* non-crystalline In–Ga–Zn oxide with [In]:[Ga]:[Zn] = 1:1:2, O atom (bonded to 1 In, 1 Ga and 1 Zn; 3.86 Å from the defect) at an O vacancy holding one H (charge +1; as H on metal; the missing O was bonded to 1 In, 1 Ga and 1 Zn; nearest metals Ga at 1.6 Å, In at 2.1 Å, Zn at 2.4 Å, Zn at 3.2 Å and Zn at 3.3 Å): LAK on r²SCAN geometries (remark: such values missed their lab check; a learned potential made the glass) ¹⁷O QCC (C_Q) 3.86 MHz
* amorphous form of InGaZnO4, O atom (bonded to 3 In; 3.04 Å from the defect) at an O vacancy holding one H (charge +1; as H on metal; the missing O was bonded to 2 In and 1 Ga; nearest metals Ga at 1.9 Å, In at 2.1 Å, In at 2.7 Å, In at 3.5 Å and In at 3.6 Å): LAK on r²SCAN geometries (remark: such values missed their lab check; a learned potential made the glass) ¹⁷O QCC (C_Q) 5.36 MHz
* amorphous In-Ga-Zn oxide (In:Ga:Zn = 3:1:1), O atom (bonded to 1 In, 1 Ga and 2 Zn at 1.87 to 2.31 Å), defect-free, quenched sample 3: HSE06 on r²SCAN geometries (remark: such values missed their lab check; a learned potential made the glass) ¹⁷O QCC (C_Q) 3.70 MHz
* amorphous In2O3, O atom (bonded to 4 In; 3.86 Å from the defect) at interstitial H (charge -1; as a hydroxyl; nearest metals In at 2.6 Å, In at 2.6 Å, In at 2.8 Å, In at 2.9 Å and In at 3.0 Å): DFT (r2SCAN) (remark: such values missed their lab check; a learned potential made the glass; it may ionize in a larger cell; metals trap two of the electrons, and in HSE06 such forms are almost never as stable as charge +1; includes a lasting rearrangement of the glass; the sign means little, as η is near 1) ¹⁷O QCC (C_Q) -1.94 MHz, EFG tensor asymmetry 0.96
* non-crystalline In–Ga–Zn oxide with [In]:[Ga]:[Zn] = 4:2:3, O atom (bonded to 3 In and 1 Zn; 2.14 Å from the defect) at interstitial H (charge -1; as a hydroxyl; nearest metals Zn at 2.3 Å, Zn at 2.3 Å, Zn at 2.5 Å, In at 2.7 Å and In at 3.1 Å): DFT (r2SCAN) (remark: such values missed their lab check; a learned potential made the glass; it may ionize in a larger cell; metals trap two of the electrons, and in HSE06 such forms are almost never as stable as charge +1) ¹⁷O QCC (C_Q) 2.15 MHz, EFG tensor asymmetry 0.51
* amorphous In-Ga-Zn oxide (In:Ga:Zn = 3:1:2), O atom (bonded to 4 In at 2.17 to 2.33 Å), defect-free, quenched sample 6: LAK on r²SCAN geometries (remark: such values missed their lab check; a learned potential made the glass) ¹⁷O QCC (C_Q) 3.95 MHz
* non-crystalline In–Ga–Zn oxide with [In]:[Ga]:[Zn] = 2:3:1, O atom (bonded to 1 In and 2 Ga; 3.67 Å from the defect) at an O vacancy (charge 0; the missing O was bonded to 1 In, 1 Ga and 1 Zn; nearest metals Ga at 1.4 Å, Zn at 2.0 Å, In at 2.0 Å, In at 3.3 Å and Zn at 3.4 Å): HSE06 on r²SCAN geometries (remark: such values missed their lab check; a learned potential made the glass; the sign means little, as η is near 1) ¹⁷O QCC (C_Q) -4.74 MHz
* amorphous indium-zinc oxide (1:3 In:Zn), O atom (bonded to 2 In and 2 Zn; to 3 In and 2 Zn without the defect; 2.78 Å from the defect) at an O vacancy (charge +2; the missing O was bonded to 1 In and 3 Zn; nearest metals Zn at 2.0 Å, Zn at 2.3 Å, In at 2.6 Å, Zn at 2.7 Å and Zn at 3.3 Å): LAK on r²SCAN geometries (remark: such values missed their lab check; a learned potential made the glass) ¹⁷O QCC (C_Q) 2.44 MHz
* non-crystalline In–Ga–Zn oxide with [In]:[Ga]:[Zn] = 2:2:1, O atom (bonded to 1 In and 2 Ga; 3.38 Å from the defect) at interstitial H (charge -1; as H on metal; nearest metals In at 1.8 Å, Ga at 2.7 Å, In at 2.9 Å, Ga at 3.3 Å and Ga at 3.7 Å): HSE06 on r²SCAN geometries (remark: such values missed their lab check; a learned potential made the glass; usually not the lowest form at this charge; includes a lasting rearrangement of the glass) ¹⁷O QCC (C_Q) -5.11 MHz
* non-crystalline In–Ga–Zn oxide with [In]:[Ga]:[Zn] = 1:3:2, O atom (bonded to 2 Ga and 1 Zn; 2.07 Å from the defect) at interstitial H (charge +1; as a hydroxyl; nearest metals Ga at 2.3 Å, Zn at 2.4 Å, Zn at 2.7 Å, Zn at 2.7 Å and Ga at 3.2 Å): LAK on r²SCAN geometries (remark: such values missed their lab check; a learned potential made the glass) ¹⁷O QCC (C_Q) 5.08 MHz
* non-crystalline In–Ga–Zn oxide with [In]:[Ga]:[Zn] = 1:1:4, O atom (bonded to 2 In and 1 Ga; to 3 In and 1 Ga without the defect; 2.18 Å from the defect) at an O vacancy (charge +2; the missing O was bonded to 1 In, 1 Ga and 1 Zn; nearest metals Ga at 1.9 Å, In at 2.1 Å, Zn at 2.3 Å, Zn at 3.2 Å and Zn at 3.3 Å): HSE06 on r²SCAN geometries (remark: such values missed their lab check; a learned potential made the glass; includes a lasting rearrangement of the glass) ¹⁷O QCC (C_Q) 4.37 MHz
* amorphous form of Ga2O3, O atom (bonded to 3 Ga; 2.61 Å from the defect) at an O vacancy holding one H (charge -1; as H on metal; the missing O was bonded to 3 Ga; nearest metals Ga at 1.3 Å, Ga at 1.6 Å, Ga at 2.6 Å, Ga at 3.5 Å and Ga at 3.5 Å): HSE06 on r²SCAN geometries (remark: such values missed their lab check; a learned potential made the glass; metals trap two of the electrons, and in HSE06 such forms are almost never as stable as charge +1) ¹⁷O QCC (C_Q) 6.59 MHz